Calculated properties

At the DFT-PBEsol level, tetragonal ZrOS (P4/nmm) (+1.5% biaxial strain in the (001) plane) shows a directional harmonic mean hole mass ⟨1/mh*⟩⁻¹ of 0.455 m_0.

At the DFT-PBE level, PdSeO4 (palladium selenate) (#15) (+2.4% shear strain between [100] and [010]) shows a directional harmonic mean hole mass ⟨1/mh*⟩⁻¹ of 3.518 m_0, an E(ε) − E(0) of 0.658 meV atom⁻¹ and a τ_shear of 0.474 GPa.

According to TPSS, cesium silver antimony chloride double perovskite (#225) has a directional harmonic mean hole mass ⟨1/mh*⟩⁻¹ of 0.429 m_0.

According to DFT-r2SCAN, Ba2SrTi3O9 (#99) has a directional harmonic mean hole mass ⟨1/mh*⟩⁻¹ of 1.251 m_0.

At the revTPSS level, ordered Ga0.75Al0.25P (#160) (-1.2% biaxial strain in the (0001) plane) shows a directional harmonic mean hole mass ⟨1/mh*⟩⁻¹ of 0.284 m_0.

According to DFT-r2SCAN, SrSc2TiO6 (#155) (remark: doubtful) has a directional harmonic mean hole mass ⟨1/mh*⟩⁻¹ of 1.649 m_0.

According to rev-vdW-DF2, ordered WSe0.25Te1.75 (#156) has a directional harmonic mean hole mass ⟨1/mh*⟩⁻¹ of 1.358 m_0.

At the DFT-r2SCAN level, Ga5P4As (R3m) shows a directional harmonic mean hole mass ⟨1/mh*⟩⁻¹ of 0.233 m_0.

According to DFT (LDA), LuNbO4 (P-4m2) has a directional harmonic mean hole mass ⟨1/mh*⟩⁻¹ of 1.432 m_0.

At the DFT-PBEsol level, monoclinic InGaO3 (#12) (+0.8% biaxial strain in the (001) plane) (remark: doubtful) shows a directional harmonic mean hole mass ⟨1/mh*⟩⁻¹ of 1.863 m_0.

According to DFT-PBE, SnMgGe2N4 (#8) (+1.2% biaxial strain in the (001) plane) (remark: doubtful) has a directional harmonic mean hole mass ⟨1/mh*⟩⁻¹ of 0.851 m_0.

At the DFT-r2SCAN level, Ga4Cl7 (#166) shows a directional harmonic mean hole mass ⟨1/mh*⟩⁻¹ of 2.764 m_0.

According to DFT-PBEsol, AgLaTiO4 (#107) (remark: doubtful) has a directional harmonic mean hole mass ⟨1/mh*⟩⁻¹ of 1.548 m_0.

According to DFT-PBE, rhombohedral bismuth ferrite (-1.5% biaxial strain in the (0001) plane) has a directional harmonic mean hole mass ⟨1/mh*⟩⁻¹ of 2.681 m_0, a highest spin magnetic moment among all atomic sites of 3.684 μB, an E(ε) − E(0) of 5.444 meV atom⁻¹ and a mean in-plane stress (negative in compression) of -4.360 GPa. Experiment gives unstrained BiFeO3 (perovskite, R3c) an ordered moment of 3.7 μB (for Fe, neutron diffraction).

At the DFT-PBE level, InGaAl4N6 (#156) (+1.5% biaxial strain in the (0001) plane) shows a directional harmonic mean hole mass ⟨1/mh*⟩⁻¹ of 0.792 m_0.

At the optB88-vdW level, ordered InGa0.5Al0.5O3 (#146) (+1% uniaxial strain along [0001]) shows a directional harmonic mean hole mass ⟨1/mh*⟩⁻¹ of 1.681 m_0.